First-principles data

Compound & Space group & Case & observed & Method & Formation energy [eV/atom] \\
\hline
PbSiO3 & R3m, rhombohedral & - & PbSiO3 (alamosite, P2/c): formation enthalpy = -273.83 kcal/mol & r2SCAN meta-GGA & -2.26 \\
Rh6Be2Al5 & R-3m & - & - & r2SCAN meta-GGA & -0.92 \\
CuMn2F6 & C2/m, monoclinic & - & - & r2SCAN meta-GGA & -2.50 \\
PbPtTe & Pca21, orthorhombic & - & - & r²SCAN+rVV10 & -0.41 \\
SmMgSn & P4/nmm, tetragonal & - & - & r2SCAN meta-GGA & -0.64 \\
FeSi4P4 & P1 & - & - & r²SCAN+rVV10 & -0.28 \\
Rb3LaCl6 & Fm-3m, cubic & - & - & r2SCAN meta-GGA & -2.38 \\
Ca4Ni3C8 & R-3m & no spin & - & r²SCAN+rVV10 & 0.12 \\
ZnZr(BO3)2 & R-3, rhombohedral & - & - & DFT (PBE) & -2.48 \\
LaOsTcO6 & P312, trigonal & - & - & r²SCAN+rVV10 & -2.10 \\
Ir3PtSi4 & Pm, monoclinic & - & - & r2SCAN meta-GGA & -0.77 \\
Sr2Ca5N10 & C2/m, monoclinic & without spin polarization & - & r2SCAN meta-GGA & -0.68 \\